At the r2SCAN+SOC level, the (110) facet of AgCa₂Y (P4mm, no. 99) (5.2 Å thin film) shows a work function of 2.84 eV.

According to optB86b-vdW, MgPd2Ga (P4/mmm) (remark: doubtful) has an average DOS within approximately ±0.4 eV of the Fermi level of 0.365 states/eV per atom.

At the DFT-HSE06 level, the (11-20) facet of NaS₂Sc (R-3m, no. 166) (7.4 Å thin film) shows a surface energy σ of 0.76 J m⁻².

At the DFT-PBEsol level, the (110) facet of Ca₂Ir₂La₃ (C2/m, no. 12) (11.2 Å thin film) shows a surface energy σ of 0.89 J m⁻².

At the DFT-HSE06 level, the (110) facet of Pt₃V₂ (I4/mmm, no. 139) (7.6 Å thin film) shows a work function of 4.92 eV.

According to PET-MAD-S 1.6 (machine-learned potential), Si₃Ti₂V (Amm2, no. 38) (remark: without LO-TO splitting) has a highest-frequency Γ mode without LO–TO splitting of 416 cm^-1.

At the PET-OMAD-S (machine-learned potential) level, Ga2AsSb (P21) shows an E_f of -0.01 eV/atom.

According to DFT-PBEsol, AsGaInN (Pmc2₁, no. 26) (remark: without LO-TO splitting) has a highest-frequency Γ mode without LO–TO splitting of 571 cm^-1.

At the r2SCAN+D3(BJ) level, S₂Se₃TeTi₃ (Cm, no. 8) shows a mean S–neighbor distance (3 nearest neighbors) of 2.406 Å and a mean Se–neighbor distance (3 nearest neighbors) of 2.554 Å.

According to DFT-HSE06, the (10-10) surface of ScAgSe2 (P-3m1) (16.7 Å film) has a surface energy σ of 0.52 J m⁻².

At the DFT-PBEsol level, a (100)-cut slab of Ag₅InSr (≈7 Å thick, Ag → Hg substitution at the outermost Ag sites) shows a calculated energy band gap of 0.00 eV.

According to MACE-MPA-0 (machine-learned potential), ZrCuSn (P63mc) has an elastic constant C44 of 90.11 GPa, a Poisson's ratio ν_H in the Hill approximation of 0.252, a longitudinal acoustic velocity (polycrystalline average) of 5.135 km s⁻¹, a transverse wave speed c_T in a polycrystalline solid of 2.958 km s⁻¹ and an elastic Debye temperature θ_D of 366.5 K.

According to DFT-PBEsol, the (010) facet of CdSe₂Te₂Zn₃ (Cm, no. 8) (6.3 Å thin film) has an ionization potential of 5.62 eV.

According to DFT-r2SCAN, a neutral Y-on-Mg antisite (site 1 of 3) in CaMg5Y4 (P4/mmm) (40-atom cell) has an average DOS within approximately ±0.4 eV of the Fermi level of 0.985 states/eV per atom.

According to vdW-DF2, the (001) facet of Al₂Au₆Cu (Fmmm, no. 69) (12.4 Å thin film) (remark: doubtful: it includes the strain energy of another functional's geometry) has a surface energy σ of 0.60 J m⁻².

According to vdW-DF-cx, Ta_Sc in NiScTi (Pnma, no. 62) (sublattice concentration 1/8) (remark: doubtful: it includes the strain energy of another functional's geometry) has a ΔE_sub of 0.76 eV.

According to DFT-r2SCAN, Mo₄Ti₇VZr₄ (I4/mmm, no. 139) (middle one of the dopant pairs) has an average DOS within approximately ±0.4 eV of the Fermi level of 1.321 states/eV per atom and an E(pair) − E(isolated defects) of 0.008 eV.

At the WC level, As substituting for Zn in ZnO (F-43m) (1 in 16) (remark: doubtful: it includes the strain energy of another functional's geometry) shows a ΔE_sub of 3.49 eV.

According to HSE06+D3, AsSbTe₃ (C2/m, no. 12) has a mean interlayer distance of 7.261 Å.

According to r2SCAN+SOC, neutral V_Pd (site 5 of 5) in Pd₁₄TiZr (P4/mmm, no. 123) (32 atoms/cell) has an average DOS within approximately ±0.4 eV of the Fermi level of 0.850 states/eV per atom.

At the HSE03+SOC level, B₃Nb (C2/c, no. 15) shows an average DOS within approximately ±0.4 eV of the Fermi level of 0.205 states/eV per atom.

According to DFT-HSE06, the (11-20) facet of AlLaO₆W (P312, no. 149) (5.1 Å thin film) has a calculated E_g (direct) of 4.561 eV.

According to DFT-r2SCAN, Sn substituting for Bi in Ca2BiTaO6 (R-3) (1 in 4) (remark: doubtful) has a total spin magnetic moment of the cell of 0.407 Bohr magnetons and a maximum atom-resolved spin moment of 0.100 Bohr magnetons.

At the DFT-r2SCAN level, a neutral Cu-on-Ag antisite (next to 9 Ag and 3 Cu) in Ag8Cu (P-31m) (27-atom cell) shows an average outward displacement of the defect's nearest neighbors of -0.048 Å and a maximum atomic displacement in the host lattice of 0.058 Å.